* HfTaSi4 [Pmma]: SevenNet-0 (machine-learned potential) isotropic shear modulus μ (Hill approximation) 49.76 GPa, Young's modulus (Voigt–Reuss–Hill average) 135.0 GPa